Within PBE, ordered Hf0.75Ti0.25O2 in P-43m, No. 215 is found to have a lowest optical-branch frequency at the BZ center (negative for an imaginary mode) of 93.13 cm^-1, a relative permittivity εr (electronic contribution, averaged over directions) of 5.460, a directionally averaged long-wavelength refractive index of 2.337 and a birefringence n∥ − n⊥ relative to the optic axis of 0.000.

VWS3Se in P3m1, No. 156 (+0.8% biaxial strain in the (0001) plane) was studied in PBE+D3(BJ), where its volume per atom equals 17.9 Å3/atom.